Calculated properties

- isolated Sn⁰–Tl⁰ atom pair, lowest-energy electronic solution found, head-on encounter, energy as ECM: scalar-relativistic CCSD(T) (remark: not checked against measurements) distance of closest approach (at 300 eV) 1.035 Å
- amorphous Ga2O3, Ga atom (bonded to 4 O; 3.35 Å from the defect) at interstitial H (charge -1; as a hydroxyl; nearest metals Ga at 2.5 Å, Ga at 2.5 Å, Ga at 2.8 Å, Ga at 3.0 Å and Ga at 3.0 Å): HSE06 on r2SCAN geometries (remark: such values missed their lab check; a learned potential made the glass; metals trap two of the electrons, and in HSE06 such forms are almost never as stable as charge +1; includes a lasting rearrangement of the glass; the sign means little, as η is near 1) quadrupole coupling C_Q of ⁷¹Ga 26.1 MHz
- (100) twin boundary in monoclinic HfO2: DFT-r2SCAN (remark: not checked against measurements) work of separation 3.77 J/m²
- HfSiO4 (#141), Mn atom occupying a Hf lattice site (Mn_Hf), ground-state configuration in each charge state: DFT-HSE06 (remark: the supercell may bias an open shell's anisotropy; not checked against measurements) change in formation energy at a hydrostatic volume change of -1.5% (charge -2, Fermi level at the valence band top) 124 meV, change in formation energy at a hydrostatic volume change of +1.5% (charge -2, Fermi level at the valence band top) -139 meV, change in formation energy at -2% biaxial strain in the (001) plane (charge -2, Fermi level at the valence band top) 106 meV, change in formation energy at +2% biaxial strain in the (001) plane (charge -2, Fermi level at the valence band top) -212 meV, change in formation energy at -1% strain under uniaxial stress along [100] in the most favourable orientation (charge -2, Fermi level at the valence band top) 28 meV, change in formation energy at +1% strain under uniaxial stress along [100] in the most favourable orientation (charge -2, Fermi level at the valence band top) -45 meV
- bare Rh(111) slab, N atom (in NH2; bonded to 2 H, and to 2 Rh of the surface; one of 2 alike) of the adsorbed product of the step N2H4 → NH2* + NH2* (N2H4 dissociates at its N-N bond), coverage 1.01 × 10¹⁴ cm⁻²: r2SCAN+rVV10 (remark: the product may have lower forms) bond length N-H 1.02 Å, bond length N-Rh (to the surface) 2.06 Å, height above the adsorbate-free surface's top heavy atom 1.7 Å
- amorphous AlOF, top Al atom (originally bonded to 4 F and 2 O) carrying 3 C2H5 (the surface has 3 F fewer), reconstructed surface, 1.39 nm² cell: r2SCAN+rVV10 (remark: a state may be metastable; one site of one small amorphous model) Bader charge of the Al atom 2.40 e, total Bader charge of the ligands -2.26 e, outward displacement of the Al atom 2.24 Å, length of the Al atom's shortest bond to the surface 1.79 Å, number of the Al atom's remaining bonds to the surface 1
- one H2O molecule on free-standing monolayer h-BN with a triangular nine-atom hole (six B and three N) whose 9 rim atoms each carry one H, in its physisorption well on the way out: HSE06-D3(BJ) on r2SCAN+rVV10 geometries calculated gap between the filled and empty levels at Γ (in a periodic sheet of 96 atoms) 5.20 eV
- W(110) (clean surface), HfCl4 adsorbed on a full inhibitor layer of methanethiol (bound by MeSH → CH3S* + ½ H2; 8.1 per nm²), supercell area of 1.48 nm²: transition-state theory on r2SCAN+rVV10 (remark: not checked against measurements; with estimated vibrations) log10 of the rate constant of molecular desorption in s⁻¹ (150 °C) 12.3
- clean Si(001)-2×1 with rebonded SB steps, reaction SiH2Cl2(g) → SiHCl2* + H* (dissociative adsorption) at two neighbouring rebonded atoms at a step's foot (bare Si and bare Si), 4.73 nm² cell: HSE06-D3(BJ)//r2SCAN+rVV10 (remark: r2SCAN+rVV10 missed its lab check on barriers; a structure isn't fully relaxed; the steps were kept buckled, though a level form with spins is lower in some methods) reverse barrier 2.05 eV
- the aqueous cleavage of the Si-N bond of Si(OH)3-NHSiH3 (a cluster model of silicon nitride) by water, 3 further explicit waters, in pure water, associative path: ωB97M-V/SMD//B3LYP-D4 (remark: this method missed its lab check) Gibbs energy of the reactant complex relative to the separated reactants (25 °C) 12.6 kJ/mol, Gibbs energy of the first transition state relative to the separated reactants (Si-O forms and 2 H transfers, 25 °C) 88.9 kJ/mol, Gibbs energy of the intermediate relative to the separated reactants (adduct, 25 °C) 25.1 kJ/mol, Gibbs energy of the product complex relative to the separated reactants (25 °C) -19.0 kJ/mol
- adsorbed CHOH on the Al-terminated γ-TiAl(110) surface: rev-vdW-DF2 (remark: some starts fell apart, so it may be short-lived) net Bader charge on the adsorbate -1.70 e, work function change on adsorption (one adsorbate per 1.37 nm²) -0.14 eV, highest harmonic wavenumber of the adsorbate 3486 cm-1
- an isolated pair of neutral Tc and Sn atoms, lowest electronic state found, spin-unrestricted: scalar-relativistic MP2 (remark: less sure, as one determinant describes the pair poorly; unlike r2SCAN's) net number of unpaired spins (2 Å apart) 1
- a free-standing (101) film of 8 cation layers cut from polar orthorhombic (Pca21) Hf0.5Zr0.5O2, polar axis c, Hf and Zr in alternate planes, bare: r2SCAN+rVV10 (remark: not checked against measurements) polar displacement in the film's middle as a share of the bulk's (along the bulk's direction) 56 %, polar displacement of the cations relative to the anions in the film's middle (in-plane magnitude) 0.170 Å, polar displacement of the cations relative to the anions in the film's middle (toward the positive face) 0.061 Å
- AlP (#216), 60° perfect dislocation, Burgers vector 1/2⟨110⟩, line along ⟨110⟩, glide plane (111), core structure: glide set, with a 5/7 ring and a single period, dipole array with cores 19 Å apart: DFT-r2SCAN (remark: not checked against measurements) shortest Al-P bond (at the P core) 2.30 Å, longest Al-P bond (at the P core) 2.50 Å, P-P bond length (at the P core) 2.20 Å
- the gas-phase ligand exchange SiHCl3 + AlH3 → SiH2Cl2 + AlH2Cl: ωB97X-D3(BJ) Si-Cl distance (reacting bond in the first reactant) 2.03 Å, Si-Cl Mayer bond order (reacting bond in the first reactant) 1.22, Hirshfeld charge on the Si in the first reactant 0.35 e, Al-H distance (reacting bond in the second reactant) 1.59 Å, Al-H Mayer bond order (reacting bond in the second reactant) 0.95, Hirshfeld charge on the Al in the second reactant 0.49 e
- amorphous InGaZnO4 of low density (5.53 g/cm³), Zn atom (neighbours O at 2.00, 2.05, 2.12, 2.19 and 2.33 Å; H at 1.67 Å; nearest metal Ga at 2.82 Å; 1.67 Å from the defect) at interstitial H (charge -1; as H on metal; nearest metals Zn at 1.7 Å, Ga at 1.8 Å, Zn at 2.2 Å, Ga at 2.9 Å and Ga at 3.1 Å): LAK ΔSCF on r2SCAN geometries (remark: not checked against measurements; a learned potential made the glass; usually not the lowest form at this charge; without the cell's charged background, about 0.2 eV higher per unit of positive charge) core-level Zn 2p binding-energy shift (relative to its element's mean in the defect-free film) -0.51 eV
- aqueous cleavage of the Si-P bond of SiH2(OH)-PH2 (a cluster model of phosphorus-doped silicon) by HF, plus 3 explicit H2O, etchant conc. 1 M, proceeding associatively on a path other than the lowest found: ωB97M-V/C-PCM//B3LYP-D4 (remark: this method missed its lab check) Gibbs energy barrier at 25 °C (largest rise from the reactants or any minimum reached first) 69.1 kJ/mol
- Ru(0001) (clean surface), reaction SiMe3(OMe) → SiMe3* + OMe* (SiMe3(OMe) = methoxytrimethylsilane), 10 Pa gas pressure, 1.01 nm² cell: transition-state theory on rev-vdW-DF2//r2SCAN+rVV10 (remark: this method missed its lab check on sticking probabilities; from a constrained structure, not a true saddle; with estimated vibrations) log10 of the rate constant of the reaction from the adsorbed state in s⁻¹ (250 °C) 6.1
- β-Si3N4(0001) with 6.0 NH2 and 6.0 NH per nm², reaction N-Zr(NMe2)3* + NH3 → N-Zr(NH2)(NMe2)2* + HNMe2 (co-reactant's ligand exchange; following N-H* + Zr(NMe2)4 → N-Zr(NMe2)3* + HNMe2; the grafted Zr is bonded to one NH and one NH2 of the surface), 1.50 nm² cell: r2SCAN+rVV10 (remark: the saddle covers only part of the step) Bader charge of the reacting Zr atom at the transition state 2.43 e
- reaction in which HOCl oxidises the Ge–Ge bond of the germanium model fragment Ge(GeH3)(OH)2-GeH3 in an aqueous medium, reactants plus 3 explicit H2O, etchant conc. 1 M, multistep oxidative route: ωB97M-V/SMD//B3LYP-D4 (remark: this method missed its lab check; the change with temperature is unreliable; B3LYP-D4 and ωB97M-V disagree, so the saddle may be misplaced; ωB97M-V's barriers for Ge and SiGe are far above those from measured etch rates) Gibbs energy barrier at 80 °C (largest rise from the reactants or any minimum reached first) 113.9 kJ/mol, log10 of the Eyring rate per bond in s⁻¹ (80 °C, 1 mol/L of etchant) -4.0
- monoclinic ZrO2 (P21/c), Al on Zr's site, net spin 2 μB at charge +1 and 1 μB at charge 0: DFT-HSE06 (remark: the same atoms are lower as another defect) mass-weighted displacement ΔQ between the charge states (+1/0) 2.33 amu^½ Å, largest displacement of an atom between the charge states (+1/0) 0.13 Å
- SiBr2I2 on the Si-terminated (111) surface of C54-phase TiSi2: detailed balance with unit sticking on r2SCAN+rVV10//rev-vdW-DF2 (remark: the same calculation in rev-vdW-DF2 missed its lab check on binding energies) log10 of the desorption rate constant in s⁻¹ (200 °C) 11.3, log10 of the desorption rate constant in s⁻¹ (300 °C) 12.3, log10 of the desorption rate constant in s⁻¹ (400 °C) 13.0
- 3C-SiC, vacancy on the Si sublattice (V_Si), 3C polytype, charge -1, spin 3/2, about Td symmetry, nucleus: Si with 4 C at 1.83 to 1.91 Å, 1.83 Å from the atom with the most spin, mean of 12 alike: DFT-HSE06 net spin on the atom (in its Voronoi cell) 0.008 electrons, net s spin on the atom (in its PAW sphere) -0.003 electrons, net p spin on the atom (in its PAW sphere) -0.006 electrons, net d spin on the atom (in its PAW sphere) 0.009 electrons
- gaseous IrClBr⁺, quintet, cation of: bromochloroiridium: B2GP-PLYP-D3(BJ)//ωB97X-D3(BJ) (remark: the singlet is spin-contaminated, so the true gap may differ much; a ground state's spin is unsure) electronic energy of the singlet relative to the quintet 0.31 eV
- P(CF3) → P + CF3 (gas phase): ωB97M-V//ωB97X-D3(BJ) (remark: not checked against measurements) bond dissociation energy at 0 K 2.72 eV
- isolated He⁰–Li⁰ atom pair, lowest-energy state found, ratio of the interatomic potential to the unscreened nuclear repulsion: scalar-relativistic r2SCAN (remark: not checked against measurements) screening function (1.2 Å apart) 0.0204, screening function (1.3 Å apart) 0.0152, screening function (1.4 Å apart) 0.0117, screening function (1.5 Å apart) 0.00952, screening function (1.6 Å apart) 0.00808, screening function (1.8 Å apart) 0.00651
- zircon (ZrSiO4), N atom occupying an O lattice site (N_O), charge -1, atom: Zr with 1 N at 2.03 Å and 7 O at 2.15 to 2.35 Å, 2.0 Å from the defect: PBEsol ΔSCF on r2SCAN geometries (remark: such values missed their lab check, which had only other elements) core-level Zr 3d binding-energy shift (relative to the perfect crystal) -1.06 eV
- gas-phase POF2 fragmenting into PF2 and atomic oxygen: ωB97M-V//ωB97X-D3(BJ) (remark: not checked against measurements) bond dissociation energy at 0 K 5.04 eV
- cubic BAs (F-43m), F on As's site, charge -1, 1 unpaired electron, F relaxed off the site, no free-carrier scattering, 1e20 defects/cm³: r2SCAN + T-matrix and Boltzmann transport (remark: this method missed its lab check on dopants that give free carriers; leaves out scattering by the defect's spin or reorientation) mean phonon-defect scattering rate (1.5 THz) 1.1 ns⁻¹, mean phonon-defect scattering rate (2 THz) 3.7 ns⁻¹, mean phonon-defect scattering rate (3 THz) 29 ns⁻¹, mean phonon-defect scattering rate (4 THz) 140 ns⁻¹, mean phonon-defect scattering rate (6 THz) 93 ns⁻¹, mean phonon-defect scattering rate (8 THz) 84 ns⁻¹
- the gas-phase dissociative electron attachment e⁻ + PtOBr2 → PtOBr + Br⁻: B2GP-PLYP-D3(BJ)//ωB97X-D3(BJ) (remark: not checked against measurements; a ground state's spin is unsure) thermochemical threshold energy at 0 K -1.36 eV
- amorphous oxide of In and Ga in the atomic ratio 3:1, O atom (bonded to 3 In and 1 Ga at 1.86 to 2.27 Å), defect-free quenched configuration #2: HSE06 on r2SCAN geometries (remark: such values missed their lab check; a learned potential made the glass) quadrupole coupling C_Q of ¹⁷O -1.91 MHz
- a Ge dangling bond (backed by three O) near the interface of GeO2 on Ge(001), 3.6 Å into the amorphous GeO2 from interface 2: DFT-HSE06 (remark: one site in one model) net spin moment (charge state +1) 0.00 μB, length of the Ge atom's shortest bond, to O (charge state +1) 1.705 Å, intrinsic atomic orbital (IAO) charge of the Ge atom (charge state +1) 1.67 e